Calculations on decohesion at a (001) layer of silicon atoms substituting for molybdenum in MoSi2 (molybdenum disilicide) in I4/mmm (C11b-type, Si areal density 2.44 nm⁻² (1 in 4 primitive plane cells), uncharged cell, cleavage between planes spaced 1.33 Å, Si exposed on both faces) with RPBE on rescaled r2SCAN geometries (remark: not checked against measurements) yield a change in relaxed cleavage energy per silicon atom (energy of segregation from the crystal to the cleaved surface, negative means embrittlement) of -2.65 eV, a relaxed (W_sep − W_sep,pure)/W_sep,pure of -23.4 % and a relaxed work of separation W_sep (both surfaces combined) of 3.33 J m-2.